Simulation summary

Compound; Case; Method; Remark; Vacuum level difference between the polar faces (positive minus negative) [eV]
a free-standing (101) film of 8 cation layers cut from polar orthorhombic (Pca21) HfO2; polar axis c, with 3 HCl taken up on each face per 36 Å² cell, faces named by its polarization as cut; PBEsol on r2SCAN+rVV10 geometries; "not checked against measurements; the film left that phase as it relaxed, and what it became depends on the search; sensitive to the arrangement of H"; -0.27
free-standing (101) slab of polar orthorhombic (Pca21) Hf0.5Zr0.5O2 with 8 cation layers; polar axis c, Hf and Zr in alternate planes, at +3% biaxial strain, bare; HSE06 on r2SCAN+rVV10 geometries; "not checked against measurements; it may have no barrier to the lower form; only metastable"; -1.15